Calculated properties

TaSrN2 (R-3m) (on the lattice of CaTaN2) was studied in HSEsol+SOC, where its density of states within about 0.2 eV of the Fermi level equals 0.260 states/eV per atom and its mean Fermi velocity equals 7.101 10⁵ m/s.
Within BLYP, ZnRh2Ca2 (Immm) is found to have a density of states within about 0.2 eV of the Fermi level of 0.548 states/eV per atom.
CdCu2GeSeTe3 (Cm) was studied in SG4, where its density of states within about 0.2 eV of the Fermi level equals 0.048 states/eV per atom.
AgBrCl (P21/m) was studied in DFT-LDA, where its density of states within about 0.2 eV of the Fermi level equals 0.702 states/eV per atom.
Within SG4, IrSi2 (P-62m) is found to have a density of states within about 0.2 eV of the Fermi level of 0.530 states/eV per atom.
Within r2SCAN meta-GGA, Mo2BGe (P6_3/mmc) is found to have a density of states within about 0.2 eV of the Fermi level of 0.415 states/eV per atom.
Within r2SCAN meta-GGA, TaW2Mo2C5 (P3m1) is found to have a density of states within about 0.2 eV of the Fermi level of 0.264 states/eV per atom.
Within HSE12, SrZn4 (I4/mmm) is found to have a density of states within about 0.2 eV of the Fermi level of 0.302 states/eV per atom.
Within OFR2, Pt7Ga (Fm-3m) (remark: doubtful) is found to have a density of states within about 0.2 eV of the Fermi level of 1.171 states/eV per atom.
Al3Pt2Sc (P6/mmm) was studied in r2SCAN meta-GGA, where its density of states within about 0.2 eV of the Fermi level equals 0.404 states/eV per atom, its Drude plasma energy (mean over directions) equals 4.959 eV, its Drude plasma energy (in the basal plane) equals 4.454 eV, its Drude plasma energy (along c) equals 5.841 eV, its resistivity times mean free path, ρλ (mean over directions) equals 14.15 10⁻¹⁶ Ω m² and its resistivity times mean free path, ρλ (in the basal plane) equals 14.84 10⁻¹⁶ Ω m².
Within DFT (PBEsol), PdPt3 (I4/mmm) (+3% biaxial strain in the (001) plane) is found to have a density of states within about 0.2 eV of the Fermi level of 1.713 states/eV per atom, a mean Fermi velocity of 2.979 10⁵ m/s and a mean in-plane stress, positive in tension of 4.849 GPa.
CuTi3 (Pm-3n) was studied in HISS+SOC, where its density of states within about 0.2 eV of the Fermi level equals 0.687 states/eV per atom.